First-principles data

| Crystal | Case | Method | Remark | Result |
|---|---|---|---|---|
| clean (100) surface of TiN | RuO4 adsorbed on a full inhibitor layer of butyltrihydroxysilane (bound by Si(nBu)(OH)3 → SiC4H11O3* + ½ H2; 5.6 per nm²), surface cell area 1.78 nm², p = 10 Pa | transition-state theory on rev-vdW-DF2//r²SCAN+rVV10 | not checked against measurements; with estimated vibrations | log₁₀ of the equilibrium fractional surface coverage of the undissociated molecule at 250 °C, reactions excluded -7.6 |
| amorphous SiO2 with 4.1 OH per nm² | MoO2Cl2 adsorbed on a full inhibitor layer of phenol (bound by phenol + OH* → C6H5O* + H2O; 4.1 per nm²), 1.45 nm² cell, gas at 10 Pa | transition-state theory on optB88-vdW//r²SCAN+rVV10 | not checked against measurements; one patch of a glass that a learned potential made; the slab has a lower form; with estimated vibrations | log₁₀ of the equilibrium fractional surface coverage of the undissociated molecule at 400 °C, reactions excluded -8.8 |
| adsorbate-free amorphous HfO2 | tetrakis(dimethylamido)hafnium adsorbed on a full inhibitor layer of (dimethylamino)trimethylsilane (bound by SiMe3(NMe2) → SiC3H9* + C2H6N*; 0.8 per nm²), surface cell area 1.19 nm², p = 10 Pa | transition-state theory on r²SCAN+rVV10 | not checked against measurements; one patch of a glass that a learned potential made; with estimated vibrations | log₁₀ of the equilibrium fractional surface coverage of the undissociated molecule at 250 °C, reactions excluded -2.6 |